Computed values

α-cristobalite SiO2(101) terminated by 4.9 non-geminal single silanol groups per nm², reaction O-Sb(OEt)2* + Se(SiMe3)2 → O-Sb(OEt)(Se(SiMe3))* + SiMe3(OEt) (ligand swap with a co-reactant; following O-H* + Sb(OEt)3 → O-Sb(OEt)2* + EtOH; the grafted Sb is bonded to one O of the surface), in-plane supercell area 1.63 nm² by r2SCAN+rVV10 (remark: not checked against measurements) → adsorption energy before reaction (negative if bound) -0.76 eV, reaction energy (from the separated reactants to the separated products) -0.75 eV, reaction energy (from the separated reactants to the adsorbed products, before desorption) -0.59 eV